Computed values

formula, case, method, remark, result
a-SiO2 (1.4 free OH nm⁻²), "etch step (*O)3Si(OH) + HF(g) + HF(g) → (*O)3SiF + HF(g) + H2O(g) (HF replacing OH, with a second HF as the proton's relay), at the Si that starts bonded to O at 1.62, O at 1.64, O at 1.64 and O at 1.66 Å, whose 1.62 Å bond breaks, 1.45 nm² cell", rev-vdW-DF2//r2SCAN+rVV10, "not checked against measurements; one patch of a glass that a learned potential made; one site of one small amorphous model; other bonds change too; the surface is metastable, as it has a lower form", ΔE (separated reactants → separated products) -0.38 eV; reaction energy from separated reactants to adsorbed products -1.11 eV; E(both gaseous products desorbed) − E(both adsorbed) 0.73 eV
elementary step N2* → 2N* on Ru(0001) with a F precoverage of 11.8 × 10¹⁴ atoms/cm², 1.02 nm² cell, optB88-vdW//rev-vdW-DF2, not checked against measurements, reaction energy with each species adsorbed separately 0.20 eV
CH3CH2C(O)CHCHCHCH* → CH3CH2C(O)CHCHCCH* + H* on Mo(110), -, r2SCAN+rVV10//rev-vdW-DF2, not checked against measurements, reaction energy with each species adsorbed separately -0.69 eV